Simulation summary

With DFT (r2SCAN), we obtain for an O atom (bonded to 1 In and 3 Zn; 2.73 Å from the defect) at an O vacancy holding one H (charge +1; as H on metal; the missing O was bonded to 1 In and 3 Zn; nearest metals Zn at 1.9 Å, Zn at 1.9 Å, Zn at 2.3 Å, In at 2.4 Å and Ga at 3.6 Å) in InGaZnO₄ (amorphous, quench rate = 270 K/ps) (remark: such values missed their lab check; a learned potential made the glass) an electric quadrupole coupling constant C_Q of the O-17 nucleus of 3.35 MHz and a quadrupolar asymmetry parameter η_Q of 0.29.